- Tl₂PtBr₂Cl₂ (No. 25): r²SCAN+rVV10 electron density of states mass 0.81 m_e, effective density of conduction states at 300 K 1.8e+19 per cm³, distance to the next conduction band 2.24 eV, hole mass 0.60 m_e, hole density of states mass 0.58 m_e, effective density of valence states at 300 K 1.1e+19 per cm³
- Ce₆TiSi₂S₁₄ (No. 143): r2SCAN meta-GGA electron density of states mass 2.3 m_e, effective density of conduction states at 300 K 8.9e+19 per cm³, distance to the next conduction band of its spin 0.02 eV, distance to the conduction bottom of the other spin 0.27 eV, hole mass 9.1 m_e, hole density of states mass 5.0 m_e